Calculated properties

When a free-standing (110) film of 4 cation layers cut from rutile (P42/mnm) TiO2 (2×1 cell, with 1 × (O replaced by 2 F) on each face per 38 Å² cell) is calculated with PBEsol on r2SCAN+rVV10 geometries (remark: not checked against measurements; these methods wrongly put other TiO2 phases below rutile), the energy relative to the bulk rutile (P42/mnm) phase and free HF and H2O at 0 K is -10.5 meV per cation.